## Ba2As2TeO9 (space group P-1)
DFT-r2SCAN results
elastic stiffness C44: 27.4 GPa
elastic stiffness C55: 27.2 GPa
elastic stiffness C66: 10.6 GPa
elastic stiffness C14: 3.7 GPa
elastic stiffness C15: 0.8 GPa
elastic stiffness C16: 1.4 GPa

## Ag5SbSe4 (space group Immm)
DFT-r2SCAN results
elastic stiffness C44: 9.0 GPa
elastic stiffness C55: 7.2 GPa
elastic stiffness C66: 17.4 GPa

## GaRhCoMg (space group F-43m)
DFT-r2SCAN results
elastic stiffness C11: 212 GPa
elastic stiffness C12: 98.9 GPa
elastic stiffness C44: 100 GPa

## NiIr6Ga5 (space group Immm)
DFT-r2SCAN results
elastic stiffness C11: 379 GPa
elastic stiffness C12: 208 GPa
elastic stiffness C13: 158 GPa
elastic stiffness C22: 343 GPa
elastic stiffness C23: 204 GPa
elastic stiffness C33: 386 GPa

## Cs2ZnRuC6N6 (space group Fm-3m)
DFT-r2SCAN results
elastic stiffness C11: 102 GPa
elastic stiffness C12: 41.5 GPa
elastic stiffness C44: 3.8 GPa

## SrFe2P4O14 (space group P-1)
r2SCAN+U results
elastic stiffness C11: 154 GPa
elastic stiffness C12: 50.3 GPa
elastic stiffness C13: 47.6 GPa
elastic stiffness C22: 187 GPa
elastic stiffness C23: 50.3 GPa
elastic stiffness C33: 116 GPa

## BiSb5 (space group Cc)
r2SCAN+rVV10 results
elastic stiffness C46: 18.8 GPa

## GaZnLa3Se7 (space group P6_3)
r2SCAN+rVV10 results
elastic stiffness C11: 95.7 GPa
elastic stiffness C12: 27.6 GPa
elastic stiffness C13: 43.3 GPa
elastic stiffness C33: 62.0 GPa
elastic stiffness C44: 28.2 GPa

## Cd2MgSe3 (space group Imm2)
r2SCAN+rVV10 results
elastic stiffness C11: 78.6 GPa
elastic stiffness C12: 33.0 GPa
elastic stiffness C13: 47.2 GPa
elastic stiffness C22: 78.0 GPa
elastic stiffness C23: 46.8 GPa
elastic stiffness C33: 63.5 GPa

## Al6Cu6La (space group Immm)
DFT-r2SCAN results
elastic stiffness C44: 63.4 GPa
elastic stiffness C55: 79.4 GPa
elastic stiffness C66: 75.3 GPa

## AgSr2Ba8 (space group C2/m)
DFT-r2SCAN results
elastic stiffness C46: -0.4 GPa

## Zn2Cu4Ca3 (space group C2/m)
DFT-r2SCAN results
elastic stiffness C44: 31.7 GPa
elastic stiffness C55: 14.9 GPa
elastic stiffness C66: 18.7 GPa
elastic stiffness C15: -5.0 GPa
elastic stiffness C25: 9.0 GPa
elastic stiffness C35: 1.8 GPa